Computed values

| compound | symmetry | functional | B/G | longitudinal wave speed c<sub>L</sub> [km s⁻¹] | shear sound velocity [km s⁻¹] | Debye sound velocity v<sub>D</sub> [km s⁻¹] | Debye characteristic temperature [K] | minimum phonon thermal conductivity [W/mK] |
|---|---|---|---|---|---|---|---|---|
| CsAuCl4 | C2/c | r2SCAN+rVV10 | 3.91 | 2.07 | 0.91 | 1.02 | 98 | 0.22 |